We ran r2SCAN on cubic PtAl₂ (space group Fm3̄m) (fluorite-type structure, in biaxial tension in (111), equal strains in the plane, free along its normal) (remark: not checked against measurements; in r2SCAN an instability sets in before the peak) and found that its ideal biaxial strength (first maximum of the true stress) is 24.5 GPa, its nominal equibiaxial strain at the stress maximum is 20 % and its ideal biaxial strength normalised to the biaxial modulus (σ_max/M) is 0.119.